Computed values

Zr₀.₆₄Y₀.₃₆O₀.₇₃N₀.₇₃ glass by r2SCAN+rVV10 (remark: a learned potential made the glass) => electronic dielectric constant 5.93, static dielectric constant 28.1
amorphous C35B30N19Si16 at 2.620 g/cm³ by r2SCAN+rVV10 (remark: a learned potential made the glass) => electronic dielectric constant 9.17, static dielectric constant 14.1
La₂O₃-Al₂O₃-ZrO₂ glass (molar ratio 44.3:29.6:26.1) by r2SCAN+rVV10 (remark: a learned potential made the glass) => electronic dielectric constant 3.87, static dielectric constant 21.8
a-Hf24.3Zr13.1O38.2N24.4 by r2SCAN+rVV10 (remark: a learned potential made the glass) => electronic dielectric constant 5.83, static dielectric constant 26.0
ZrO₂-La₂O₃-Ta₂O₅ glass (molar ratio 80.2:15:4.8) by r2SCAN+rVV10 (remark: a learned potential made the glass) => electronic dielectric constant 4.57, static dielectric constant 25.2
amorphous In70Mg30 oxide by r2SCAN+rVV10 (remark: a learned potential made the glass) => electronic dielectric constant 4.15, static dielectric constant 14.7
Si₀.₇₉Ca₀.₂₁O₁.₃₅N₀.₃ glass by r2SCAN+rVV10 (remark: a learned potential made the glass) => electronic dielectric constant 2.62, static dielectric constant 6.65
As₂₇Ge₂₇S₂₆Se₂₀ glass by r2SCAN+rVV10 (remark: a learned potential made the glass) => electronic dielectric constant 8.39, static dielectric constant 12.2
amorphous Hf76Mg19La5 oxide by r2SCAN+rVV10 (remark: a learned potential made the glass) => electronic dielectric constant 4.18, static dielectric constant 19.0
B₀.₃₉N₀.₂₆H₀.₃₅ glass (mass density 1.960 g cm⁻³) by r2SCAN+rVV10 (remark: a learned potential made the glass) => electronic dielectric constant 4.12, static dielectric constant 6.39
amorphous Si43Y26Zr24B7 oxide by r2SCAN+rVV10 (remark: a learned potential made the glass) => electronic dielectric constant 3.26, static dielectric constant 12.0
amorphous Ti46Nb32Ta22 oxide by r2SCAN+rVV10 (remark: a learned potential made the glass) => electronic dielectric constant 5.00, static dielectric constant 26.1